amorphous Ga-Zn oxide (Ga:Zn = 1:2), Ga atom (bonded to 4 O; 3.85 Å from the defect) at an O vacancy (charge 0; the missing O was bonded to 2 Ga and 1 Zn; nearest metals Zn at 1.5 Å, Ga at 1.9 Å, Ga at 2.4 Å, Ga at 2.9 Å and Zn at 3.2 Å) by r2SCAN (remark: such values missed their lab check; a learned potential made the glass; includes a lasting rearrangement of the glass) → nuclear quadrupole coupling constant C_Q of ⁷¹Ga 23.0 MHz, asymmetry parameter η of the electric field gradient tensor 0.24
hydroxylated α-cristobalite SiO2(101) (single silanols, 4.9 OH/nm²), band of the C-C stretch of CH3 bonded to C (mixed with the rock of CH3 bonded to C; the higher in wavenumber of 2 such; 2 modes per cell) at the reacting site after the step O-SiMe3* + [AlMe2(OiPr)]2 → O-Al2Me3(OiPr)2* + SiMe4 (earlier: SiMe3(NMe2) binds at O-H and loses NMe2 as HNMe2), slab model with a cell area of 1.6 nm² by r2SCAN+rVV10 (remark: such values missed their lab check in r2SCAN+rVV10; the product may have lower forms) → harmonic band position averaged over modes with intensities as weights 1163 cm-1, harmonic wavenumber after deuteration (H → D) 919 cm-1
reaction Mo(CH2CHCH2)Cp(CO)2* + O* → Mo(cyclo[CCHCHCHCH])(CH2CHCH2)(CO)2* + OH* on Mo(111) by r2SCAN+rVV10//rev-vdW-DF2 (remark: this method puts whole depositions too far uphill) → energy of reaction with all species adsorbed separately 0.50 eV
β-gallia (C2/m, no. 12), Be–Ge defect pair (Be_Ga–Ge_Ga), charge +1, spin 1/2, on the Ga site with 4 O at a mean 1.84 Å and the Ga site with 4 O at a mean 1.84 Å, about C1 symmetry, nucleus: O with 1 Be at 1.60 Å and 2 Ga at 1.84 to 1.95 Å, 2.65 Å from the atom with the most spin by HSE06 → smallest-magnitude principal value of the ¹⁷O hyperfine tensor 0.80 MHz, intermediate-magnitude principal value of the ¹⁷O hyperfine tensor 0.98 MHz, principal component of A(¹⁷O) with the largest absolute value -15.2 MHz, core contribution to the ¹⁷O Fermi contact term 4.27 MHz
electrochemical reduction of [TeOF(OH)4]⁻(aq) to [TeOF(OH)2]⁻(aq) + 2 H2O by 2 e⁻ and 2 H⁺ by ωB97M-V/SMD//B3LYP-D4 with no outer waters (remark: this method missed its lab check; the method's mean absolute error on like measurements is 0.49 V) → standard potential E° vs. SHE 1.05 V
monoclinic HfO2 (P21/c), N on O's site next to interstitial Cu, charge +1, spin 1/2, on the O site with 3 Hf at a mean 2.08 Å, about C1 symmetry, nucleus: Hf with 6 O at 2.05 to 2.23 Å and 1 N at 2.14 Å, 2.9 Å from the atom with the most spin by HSE06 (remark: hardly checked against measurements for such a metal; the isotropic part lacks core polarization) → Hf-177 isotropic HFCC -5.83 MHz, ¹⁷⁷Hf dipolar HFC A_dip (A∥ = A_iso + 2A_dip) -0.15 MHz
5-atom Zn nanocluster on β-Si3N4(10-10) whose surface holds 4.5 NH2 and 4.5 NH per nm², most stable cluster geometry obtained, surface reaction not included by r2SCAN+rVV10 (remark: this method missed its lab check; may include a change of the surface itself) → energy to remove one atom from the cluster as an isolated adatom 0.36 eV
gas-phase abstraction Rh(EtCp)(chd) + OH → Rh(cyclo[C(CH2CH2)CHCHCHCH])(chd) + H2O, chd: 1,3-cyclohexadiene by ωB97X-D3(BJ) → Hirshfeld atomic charge of rhodium in product 1 0.33 e, length of the newly formed O–H bond in the second product 0.96 angstrom, Mayer bond order between the newly bonded O and H atoms in the second product 1.00, charge on the oxygen centre in the second product by Hirshfeld partitioning -0.33 e